Calculated properties

Hf3Si2 (P4/mbm), neutral native hafnium interstitial, 30-atom simulation cell
functional: PBEsol
density of electronic states g(E) within roughly 0.4 eV on either side of the Fermi level: 0.510 states/eV per atom

SrNiSn2 (P2_1/m)
functional: r2SCAN
density of electronic states g(E) within roughly 0.4 eV on either side of the Fermi level: 0.481 states/eV per atom

VCr2Mn (I4/mmm), nickel substitutional on manganese, 1 in every 8 substituted
functional: MACE-MPA-0 (machine-learned potential)
substitution energy E_sub: 0.5 eV

MgZrTiO5 (Cmc2_1), nitrogen substitutional on oxygen (site 5 of 5), 5% N doping
functional: MGGAC
cell spin magnetic moment: 0.991 μB
highest spin magnetic moment among all atomic sites: 0.584 μB

Hf2TiN (Immm), (100) facet, film 11.3 angstroms in thickness
functional: HSE06
electron work function: 2.7 eV

Bi2Se2ClI (P3m1), titanium substitutional on bismuth (6-fold site), 1 in every 8 substituted
functional: r2SCAN+D3(BJ)-ATM
theoretical largest gap near EF: 0.874 eV
theoretical HOMO-LUMO gap: 0.000 eV

TaW2 (C2/m), (001) facet, film 12.1 angstroms in thickness
functional: vdW-DF-cx
density of electronic states g(E) within roughly 0.2 eV on either side of the Fermi level: 0.666 states/eV per atom

MnCrF5 (C2/c), gallium substitutional on manganese, 1 in every 4 substituted
functional: HSE06
substitution energy E_sub: 2.4 eV

Rb2SrZn2SeS3 (Cm)
functional: GW (G0W0@HSE06)
theoretical energy gap: 3.9 eV

Ca5CoO6 (C2/m)
functional: SOGGA11
remark: doubtful
theoretical largest gap near EF: 1.156 eV

Zn4Al (R-3m), (0001) facet, film 10.9 angstroms in thickness
functional: PBEsol
density of electronic states g(E) within roughly 0.2 eV on either side of the Fermi level: 0.322 states/eV per atom

SiN2 (Pa-3), Se substituting for N, 1 in 16
functional: r2SCAN
cell spin magnetic moment: 1 μB
highest spin magnetic moment among all atomic sites: 0.303 μB

LaFeCoB2 (I-4m2)
functional: PBEsol
remark: doubtful: it relaxed to a cell whose proportions differ from the given one's by over 8%
cell volume per atom: 13 Å^3/atom

Lu2Si2O7 (P21/m), P substituting for O (site 5 of 5), 1 in 28
functional: HSE06
unit-cell edge length a: 5.120 Å
b-axis length: 7.993 Å
lattice parameter c: 7.306 Å
average distance from the dopant atom to the nearest neighboring atom: 2.087 Å
volumetric strain based on volume per atom: 2.739 %

Hf6MnVN2 (Amm2)
functional: HSE06
cell volume per atom: 17 Å^3/atom

UAg2Tl2Se4 (C2/m), (010) facet, film 4.2 angstroms in thickness
functional: LDA
remark: doubtful: it includes the strain energy of another functional's geometry
surface energy: 0.6 J/m²

NiRh2S4 (I4_1/amd), phosphorus substitutional on sulfur, 1 in every 16 substituted
functional: HSE06
density of electronic states g(E) within roughly 0.4 eV on either side of the Fermi level: 0.401 states/eV per atom

TaGe (P213), (001) surface, 10.2 Å film
functional: HSE06
electron work function: 4.2 eV

Zr2V3W (R-3m), neutral zirconium vacancy, 24-atom simulation cell
functional: HSE06
density of electronic states g(E) within roughly 0.4 eV on either side of the Fermi level: 1.004 states/eV per atom

MoSeTe (Imm2), S substituting for Se (site 2 of 2), 1 in 8
functional: HSE06
theoretical largest gap near EF: 1.167 eV
theoretical HOMO-LUMO gap: 1.167 eV

ScBiRu2O6 (R3), hafnium substitutional on scandium, 1 in every 4 substituted
functional: PBEsol
remark: doubtful: it relaxed to a cell whose proportions differ from the given one's by over 8%
substitution energy E_sub: 0.2 eV

K4Na2PSb (Amm2)
functional: PBEsol
cell volume per atom: 33 Å^3/atom

LaNiAgSi2 (P4/nmm), neutral silver vacancy, 30-atom host supercell, chemical potentials taken from the elemental phases
functional: PBEsol
formation energy: 1.7 eV

HfSn2S3Se3 (R3), 2D sheet, 1 ML
functional: r2SCAN+D3(BJ)-ATM
formation energy from the elements: -0.8 eV per atom

YScRuAg (P4mm), (110) facet, film 4.7 angstroms in thickness
functional: r2SCAN+rVV10
remark: doubtful: it includes the strain energy of another functional's geometry
surface energy: 1.5 J/m²

CuGe2As3 (Imm2), (010) facet, film 5.9 angstroms in thickness
functional: r2SCAN+SOC
surface energy: 0.7 J/m²

HfTiGe2O8 (Pm), nitrogen substitutional on oxygen (site 7 of 8), 1 in every 32 substituted
functional: r2SCAN+rVV10
substitution energy E_sub: 4.5 eV

NbWS2Te2, neutral tungsten vacancy in a sheet, 36-atom simulation cell
functional: r2SCAN
density of electronic states g(E) within roughly 0.4 eV on either side of the Fermi level: 0.402 states/eV per atom

Tl2CdGeSe4 (I-42m), (001) facet, film 10.0 angstroms in thickness
functional: r2SCAN
surface energy: 0.8 J/m²

SrScPd2Al (I-4m2)
functional: HSE06
density of electronic states g(E) within roughly 0.4 eV on either side of the Fermi level: 0.550 states/eV per atom

NiCo3Ru (Cmcm)
functional: PBEsol
formation energy from the elements: 0.1 eV per atom

Zr3Pt2NiAl3 (P-62m)
functional: MS0
cell volume per atom: 17 Å^3/atom